Computed values

compound & space group & system & method & result \\
\hline
Cd2Ga8Sb8TeS & Pm & - & r2SCAN meta-GGA & hole effective mass (harmonic mean over directions) 0.067 m₀; alloy formation enthalpy from the R3m parent compounds CdGa4Sb4S and CdGa4Sb4Te -0.473 meV atom⁻¹ \\
scheelite-type LiBiF4 & - & - & r²SCAN+D4 & ΔE_f -2.82 eV/atom \\
triclinic Y2Pt2Ga3 intermetallic & P-1 & - & TASK & electronic density of states near the Fermi level (within about 0.4 eV) 0.478 states/eV per atom \\
zircon-type ScAsO4 & I41/amd & - & DFT (PBEsol) & volume 11.6 Å³ per atom \\
monoclinic YSeO3F & P21/c & (0 0 1) facet, 3.5 Å film & vdW-DF3-opt2 & ionization potential 7.61 eV \\
rhombohedral Pd6Ga8Al intermetallic & R-3 & (10-11) facet, 11.7 Å film & r2SCAN meta-GGA & mean distance to the closest neighbouring atom 2.500 Å; vertical distance between the film's topmost and bottommost nuclei 10.32 Å; smallest interatomic separation 2.450 Å \\
hexagonal zirconium monoxide & P-62m & H_O, 1 in 18 & DFT (PBEsol) & substitutional energy 5.45 eV \\
AgBi3O4Br2 & Amm2 & (110) surface, 3.9 Å film & DFT (PBEsol) & ionization potential 6.12 eV \\